First-principles data

As2 Ca1 Mg2 (No. 164), point defect Co$_{\mathrm{Mg}}$ | r2SCAN with HSE06 band edges | FWHM at room temperature of the luminescence from hole capture by a centre of charge -1: 0.28 eV
sphalerite ZnTe, point defect W$_{\mathrm{i}}$ | r2SCAN+rVV10 with HSE06 band edges | FWHM at room temperature of the luminescence from hole capture by a centre of charge 0: 0.25 eV
Cu1 Ho1 S2 (No. 62), point defect Zr$_{\mathrm{Ho}}$ | r2SCAN with HSE06 band edges (remark: further charges may be stable) | FWHM at room temperature of the luminescence from hole capture by a centre of charge 0: 0.28 eV
ordered Mg$_{0.25}$Cd$_{0.5}$Zn$_{0.25}$Se (No. 82), point defect V$_{\mathrm{Zn}}$ | r2SCAN+rVV10 with HSE06 band edges (remark: further charges may be stable) | full width at half maximum of the emission band at room temperature for electron capture at charge -1: 0.39 eV
BaZn2(AsO4)2 (P21/c), Li on Zn's site, site 4e at 0.43 0.08 0.72 | r2SCAN with HSE06 band edges (remark: further charges may be stable) | full width at half maximum of the emission band at room temperature for electron capture at charge 0: 0.74 eV
Ca1 Ge2 O5 (No. 55), point defect V$_{\mathrm{Ca}}$ | r2SCAN with HSE06 band edges (remark: further charges may be stable) | full width at half maximum of the emission band at room temperature for electron capture at charge -1: 0.71 eV
F1 O17 Pr5 Se3 Si2 (No. 2), point defect H$_{\mathrm{i}}$ | r2SCAN with HSE06 band edges | FWHM at room temperature of the luminescence from hole capture by a centre of charge 0: 0.87 eV
Al1 B3 Ba3 O9 (No. 148), point defect K$_{\mathrm{Ba}}$ | r2SCAN with HSE06 band edges (remark: further charges may be stable) | full width at half maximum of the emission band at room temperature for electron capture at charge 0: 0.77 eV
Al4B6O15 (R3), interstitial Al | r2SCAN with HSE06 band edges (remark: further charges may be stable) | full width at half maximum of the emission band at room temperature for electron capture at charge +3: 0.90 eV
Ba2MgSi2O7 (C2/c), Mg on Ba's site | r2SCAN with HSE06 band edges | full width at half maximum of the emission band at room temperature for electron capture at charge +1: 0.75 eV
wurtzite-stannite CZGeS, Ge_Zn defect | r2SCAN with HSE06 band edges (remark: further charges may be stable) | full width at half maximum of the emission band at room temperature for electron capture at charge +1: 0.31 eV
ordered In$_{0.5}$Al$_{0.5}$N (No. 26), point defect C$_{\mathrm{N}}$, Wyckoff position 2a (0, 0.19, 0.59) | r2SCAN with HSE06 band edges | full width at half maximum of the emission band at room temperature for electron capture at charge 0: 0.42 eV